r²SCAN run on Bi1 Ge2 Sb1 Se5 (Cm) (remark: doubtful: the gap is so narrow that the bands may be inverted) finished: hole mass (harmonic mean over directions) = 0.234 m_e
PET-MAD-S 1.6 (machine-learned potential) run on Fr2NbOF5 (I4mm), -4.5% uniaxial strain along [100] finished: volume = 24 Å³/atom